Compound, Symmetry, Case, Theory, Remark, Result
MnFe2Pd4Ni5, Pmm2, +1% (001) biaxial strain, PET-OMat-S (machine-learned potential), -, mean atomic volume 12.9 Å³ per atom
CdZnPt2F12, P-1, -, GLLB-SC, doubtful, me* 2.18 m_e